| Compound | Space group | Method | Mean atomic volume [Å^3/atom] |
|---|---|---|---|
| Cs2AuH | R-3m | DFT-PBEsol | 37.1 |
| rhombohedral Mg2In3GaO8 | R-3m, No. 166 | r²SCAN+D4 | 12.1 |